DFT results

r²SCAN predicts that a (1 1 0)-oriented surface of Ca5Zn4Ge (space group P4/mmm, #123) (5.1 Å thick film) has a calculated band gap of 0.00 eV.